Q: What does PBEsol on r²SCAN+rVV10 geometries give for Ruddlesden-Popper Sr2TiO4 ((001) film at -3% biaxial strain, space group Cmce, the ideal Ruddlesden-Popper cell's axes a ≤ b) (remark: not checked against measurements)?
A: The a-axis Born effective charge averaged over the Sr atoms is 2.41 e, the mean Born effective charge Z*_bb of Sr is 2.41 e, the mean strontium Born dynamical charge along c is 2.68 e, the a-axis Born effective charge averaged over the Ti atoms is 7.33 e, the mean Born effective charge Z*_bb of Ti is 7.33 e and the mean titanium Born dynamical charge along c is 4.81 e.

Task: estimate the PBEsol on r²SCAN+rVV10 geometries result for a perovskite SrHfO₃ supercell of 8 formula units with 2 Hf replaced by Ta and 1 Sr removed (lowest-energy configuration found, zero stress, space group P1, pseudocubic axes with a ≤ b ≤ c) (remark: not checked against measurements).
Answer: a-axis Born effective charge averaged over the Sr atoms 2.47 e, mean Born effective charge Z*_bb of Sr 2.51 e, mean strontium Born dynamical charge along c 2.53 e, a-axis Born effective charge averaged over the Hf atoms 5.96 e, mean Born effective charge Z*_bb of Hf 5.89 e and mean hafnium Born dynamical charge along c 6.04 e

Task: estimate the PBEsol on r²SCAN+rVV10 geometries result for perovskite SrTiO3 with 1 La for Sr and 1 Al for Ti in 4 formula units (lowest arrangement found, (111) film at -2% biaxial strain, space group P1, pseudocubic axes a ≤ b ≤ c) (remark: not checked against measurements; for one orientation of the dopants).
Answer: a-axis Born effective charge averaged over the Sr atoms 2.58 e, mean Born effective charge Z*_bb of Sr 2.53 e, mean strontium Born dynamical charge along c 2.66 e, a-axis Born effective charge averaged over the La atoms 4.09 e, mean Born effective charge Z*_bb of La 4.40 e and mean lanthanum Born dynamical charge along c 4.32 e

Q: What does PBEsol on r²SCAN+rVV10 geometries give for rutile TiO₂ with 1 Ti replaced by Sr and 2 by Ta in a supercell of 8 formula units (lowest in energy of the arrangements tried, relaxed to σ_ij = 0, Cm space group, indexed on the ideal rutile cell with a ≤ b) (remark: not checked against measurements)?
A: The a-axis Born effective charge averaged over the Sr atoms is 2.70 e, the mean Born effective charge Z*_bb of Sr is 2.70 e, the mean strontium Born dynamical charge along c is 3.30 e, the a-axis Born effective charge averaged over the O atoms is -2.56 e, the mean Born effective charge Z*_bb of O is -2.56 e and the mean oxygen Born dynamical charge along c is -3.14 e.

Q: What does PBEsol on r²SCAN+rVV10 geometries give for Ruddlesden-Popper Sr3Hf2O7 (stress-free, space group Cmc21, the ideal Ruddlesden-Popper cell's axes a ≤ b) (remark: not checked against measurements)?
A: The a-axis Born effective charge averaged over the Sr atoms is 2.42 e, the mean Born effective charge Z*_bb of Sr is 2.42 e, the mean strontium Born dynamical charge along c is 2.62 e, the a-axis Born effective charge averaged over the Hf atoms is 5.65 e, the mean Born effective charge Z*_bb of Hf is 5.65 e and the mean hafnium Born dynamical charge along c is 5.23 e.

Task: estimate the PBEsol on r²SCAN+rVV10 geometries result for the RP-type layered perovskite Sr₃Ti₂O₇ ((001) film coherently strained by -0.5% in plane, I4/mmm, undistorted RP cell frame with a ≤ b) (remark: not checked against measurements).
Answer: a-axis Born effective charge averaged over the Sr atoms 2.44 e, mean Born effective charge Z*_bb of Sr 2.44 e, mean strontium Born dynamical charge along c 2.68 e, a-axis Born effective charge averaged over the Ti atoms 7.14 e, mean Born effective charge Z*_bb of Ti 7.14 e and mean titanium Born dynamical charge along c 5.78 e

Q: What does PBEsol on r²SCAN+rVV10 geometries give for perovskite SrTiO3 ((111) film at -0.5% biaxial strain, space group P-1, pseudocubic axes a ≤ b ≤ c) (remark: not checked against measurements; its symmetry isn't settled)?
A: The a-axis Born effective charge averaged over the Sr atoms is 2.53 e, the mean Born effective charge Z*_bb of Sr is 2.54 e, the mean strontium Born dynamical charge along c is 2.56 e, the a-axis Born effective charge averaged over the Ti atoms is 7.28 e, the mean Born effective charge Z*_bb of Ti is 7.29 e and the mean titanium Born dynamical charge along c is 7.30 e.

Task: estimate the PBEsol on r²SCAN+rVV10 geometries result for perovskite SrTiO3 with 1 Ta for Ti and 1 N for O in 8 formula units (lowest arrangement found, stress-free, space group P1, pseudocubic axes a ≤ b ≤ c) (remark: not checked against measurements).
Answer: a-axis Born effective charge averaged over the Sr atoms 2.53 e, mean Born effective charge Z*_bb of Sr 2.53 e, mean strontium Born dynamical charge along c 2.56 e, a-axis Born effective charge averaged over the Ti atoms 7.06 e, mean Born effective charge Z*_bb of Ti 7.03 e and mean titanium Born dynamical charge along c 6.90 e